First-principles data

compound	case	method	remark	infrared intensity (per cell, field normal to the surface) [km/mol]
Si(100)-(2×1):H,OH (one of each per dimer, OH at the same end of every dimer in a row)	band of the O-H stretch of OH bonded to Si (2 modes per cell) at the reacting site before the step O-H* + MoO2Cl2 → O-MoO2Cl* + HCl, cell covering 1.2 square nanometres	r²SCAN+rVV10	not checked against measurements; this method's intensities are noisy on Si and Ge, and weak ones by twofold or more	34